Computed values

| Compound | System | Functional | Remark | log10 of the Mo(110)/Ta2O5 uptake rate ratio at 400 °C | log10 of the Mo(110)/Ta2O5 uptake rate ratio at 550 °C |
|---|---|---|---|---|---|
| pair of bare Mo(110) and, as its reference, amorphous Ta2O5 with 4.7 OH/nm² | initial uptake of MoCl5 after the inhibitor aniline (100 Pa; a layer with a one-molecule gap in each cell wherever it stays), precursor at 10 Pa | transition-state theory on rev-vdW-DF2//r2SCAN+rVV10 (no better than guessing on published processes) | this method missed its lab check on sticking probabilities; first steps on ideal surfaces, not a film's selectivity; one patch of a glass that a learned potential made; the slab has a lower form; this approach missed its lab check on selectivity; uptake on Mo(110) may be too high; uptake on Ta2O5 may be too low | 5.2 | 5.0 |